Calculated properties

- Ti3TaC2N2 in R-3m, +2.25% biaxial strain in the (10-10) plane: PBEsol lattice strain perpendicular to the (10-10) planes -1.254 %
- Pb6S5Se in C2/m, +0.8% uniaxial strain along [100]: r2SCAN average volume per atom 27.2 Å³/atom